Simulation summary

Ga3AlO6 (R3, rhombohedral), +1.5% uniaxial strain along [0001], other dimensions held
functional: PBEsol
lowest optical phonon at the zone centre (negative if imaginary): 159.2 cm⁻¹
mean electronic relative permittivity: 4.099
long-wavelength refractive index (mean over directions): 2.025
birefringence (extraordinary less ordinary index): -0.016

Mn4Se3Te (Pmm2)
functional: MACE-MPA-0 (machine-learned potential)
lowest optical phonon at the zone centre (negative if imaginary): 55.88 cm⁻¹

Ba2AgSb (Fm-3m), -0.5% biaxial strain in the (110) plane
functional: PBE
lowest optical phonon at the zone centre (negative if imaginary): 54.52 cm⁻¹

bct silicon (I4/mmm, tetragonal)
functional: Tersoff (force field)
lowest optical phonon at the zone centre (negative if imaginary): 227.7 cm⁻¹

CaSc2TiO6 (Imm2)
functional: rigid-ion Morse (force field)
lowest optical phonon at the zone centre (negative if imaginary): 48.36 cm⁻¹

Ge3CO8 (C2)
functional: SevenNet-0+D3(BJ) (machine-learned potential)
lowest optical phonon at the zone centre (negative if imaginary): 79.41 cm⁻¹

bismuth selenobromide (Pnma, orthorhombic), on the lattice of BiSBr
functional: r²SCAN+D3(BJ)
lowest optical phonon at the zone centre (negative if imaginary): 27.81 cm⁻¹

Sr2GeTe3 (P-3m1, trigonal)
functional: SevenNet-0 (machine-learned potential)
lowest optical phonon at the zone centre (negative if imaginary): -81.72 cm⁻¹

AlB2N2P (Cm), -0.5% uniaxial strain along [001]
functional: PET-MAD-S 1.6+D3(BJ) (machine-learned potential)
lowest optical phonon at the zone centre (negative if imaginary): 185.5 cm⁻¹

cubic perovskite lanthanum aluminate, +2.25% shear strain between [001] and [110]
functional: PET-MAD-S 1.6 (machine-learned potential)
lowest optical phonon at the zone centre (negative if imaginary): 141.4 cm⁻¹

K3ClI2 (P-3m1, trigonal), +2.4% biaxial strain in the (11-20) plane, other dimensions held
functional: PBEsol
lowest optical phonon at the zone centre (negative if imaginary): 38.11 cm⁻¹
mean electronic relative permittivity: 2.741
long-wavelength refractive index (mean over directions): 1.656

NaScNi4Si2 (P-6m2, hexagonal)
functional: PET-OMat-S (machine-learned potential)
lowest optical phonon at the zone centre (negative if imaginary): 71.47 cm⁻¹

Rb4GaVF12 (P-3m1)
functional: PET-MAD-S 1.6 (machine-learned potential)
lowest optical phonon at the zone centre (negative if imaginary): 45.57 cm⁻¹

NiAs-type nickel(II) sulfide, +2.4% shear strain between [11-20] and [1-100]
functional: PBE
lowest optical phonon at the zone centre (negative if imaginary): 76.29 cm⁻¹

1T-platinum diselenide, -1.2% uniaxial strain along [1-100]
functional: PBE+D3(BJ)
lowest optical phonon at the zone centre (negative if imaginary): 158.1 cm⁻¹

Hf2TiC3 (I4/mmm, tetragonal)
functional: PET-MAD-S 1.6 (machine-learned potential)
lowest optical phonon at the zone centre (negative if imaginary): 124.5 cm⁻¹

CdI2-type hafnium disulfide
functional: LDA
lowest optical phonon at the zone centre (negative if imaginary): 154.5 cm⁻¹

tantalum disilicide (I4/mmm, tetragonal)
functional: PBE+SOC
lowest optical phonon at the zone centre (negative if imaginary): 260.6 cm⁻¹

BeZnSeTe (P3m1, trigonal), +0.75% biaxial strain in the (0001) plane
functional: PBE
lowest optical phonon at the zone centre (negative if imaginary): 59.34 cm⁻¹

YSi2TaO8 (I-4, tetragonal)
functional: MACE-MPA-0 (machine-learned potential)
lowest optical phonon at the zone centre (negative if imaginary): 154.7 cm⁻¹

In4AlN2As3 (C2, monoclinic)
functional: PET-MAD-S 1.6 (machine-learned potential)
lowest optical phonon at the zone centre (negative if imaginary): 74.89 cm⁻¹

SnSi3 (Fmm2, orthorhombic)
functional: PBEsol
lowest optical phonon at the zone centre (negative if imaginary): 88.37 cm⁻¹

IrCo3 (Pm-3m, cubic), on the lattice of TaCo3
functional: PBEsol
lowest optical phonon at the zone centre (negative if imaginary): 139.5 cm⁻¹

Zn2SnSiO6 (R3, rhombohedral)
functional: MACE-MPA-0 (machine-learned potential)
lowest optical phonon at the zone centre (negative if imaginary): 95.26 cm⁻¹